Computed values

We ran r²SCAN on Ba3PdZn2 in C2/m and found that its magnetization M is 0.00 μB per atom.

We ran r2SCAN+rVV10 on Zr<sub>5</sub>As<sub>2</sub>Te<sub>4</sub> in R-3m, no. 166 and found that its magnetization M is 0.00 μB per atom.

We ran HSE on GdBiO<sub>3</sub> in R-3, no. 148 and found that its magnetization M is 0.00 μB per atom.

We ran r²SCAN on ZrCuP<sub>2</sub> in P4/nmm, no. 129 and found that its magnetization M is 0.00 μB per atom.

When CdIn<sub>2</sub>SnAs<sub>4</sub> in I-42m, no. 121 is calculated with r2SCAN+rVV10, the magnetization M is 0.00 μB per atom.

We ran r²SCAN on Ba24Sr11InO36 in Pm (remark: the magnetic order is undecided) and found that its magnetization M is 0.01 μB per atom.

We ran r²SCAN on Lu<sub>7</sub>Bi<sub>8</sub>AlO<sub>32</sub> in C2, no. 5 and found that its magnetization M is 0.00 μB per atom.

When Mg2ZnTe3 in Cc is calculated with SCAN, the magnetization M is 0.00 μB per atom.

When Pb<sub>4</sub>Hf<sub>3</sub>TeO<sub>13</sub> in R3m, no. 160 is calculated with HSE, the magnetization M is 0.00 μB per atom.

We ran r²SCAN on V<sub>5</sub>Pt in C2/m, no. 12 and found that its magnetization M is 0.00 μB per atom.

When Ti<sub>4</sub>NbGe<sub>3</sub> in P-31m, no. 162 is calculated with r²SCAN, the magnetization M is 0.00 μB per atom.

We ran r²SCAN on NaVO<sub>2</sub>F<sub>2</sub> in P2<sub>1</sub>, no. 4 and found that its magnetization M is 0.00 μB per atom.

We ran r²SCAN on Ba24Cr7TeO48 in Cm and found that its magnetization M is 0.00 μB per atom.

When Sc<sub>5</sub>Ni<sub>4</sub>Si<sub>6</sub> in Immm, no. 71 is calculated with r²SCAN, the magnetization M is 0.00 μB per atom.

We ran HSE on SrAuP in P6<sub>3</sub>/mmc, no. 194 and found that its magnetization M is 0.00 μB per atom.

When Ga<sub>2</sub>TeS<sub>2</sub> in I4<sub>1</sub>md, no. 109 is calculated with r²SCAN, the magnetization M is 0.00 μB per atom.